La2Rh7 (space group R-3m) / r²SCAN / shear modulus: 56 GPa / Young's modulus (Y): 151 GPa
Mn2SbO2(PO4) (space group Pnma) / r²SCAN+U / formation enthalpy: -2.16 eV per atom
Co3Ga3Ge (space group R-3m, #166) / r²SCAN / formation enthalpy: -0.10 eV per atom
ordered CaMg0.5Hg0.5S2 (space group I-42m, #121) / r²SCAN / magnetic moment: 0.00 μB per atom
MnCo3Ga4 (space group P4/mmm, #123) / r²SCAN / bulk modulus B: 147 GPa
HfV2O6 (space group C2/m, #12) / PBEsol+DMFT at 600 K, paramagnetic / largest single-axis instantaneous local moment from dynamical mean-field theory: 1.58 μ_B / max. long-lived local moment mz (DMFT, PM phase): 1.00 μ_B / PM-phase electronic gap within DMFT: 0.83 eV
NiPtSi2 (space group P21/m, #11) / r²SCAN / magnetic moment: 0.00 μB per atom
DyUN2 (space group R-3m) / r²SCAN / formation enthalpy: -1.76 eV per atom
orthorhombic tellurium(VI) fluoride / HSE / calculated bandgap energy: 7.16 eV
YBi(PO4)2 (space group I-4m2, #119) / r²SCAN / formation enthalpy: -2.67 eV per atom
Lu2Cu(SO4)2(TeO3)2 (space group P-1, #2) / r²SCAN+rVV10 / magnetic moment: 0.00 μB per atom
hexagonal FeGe (space group P6/mmm), (20-21) surface / r²SCAN / WF: 4.52 eV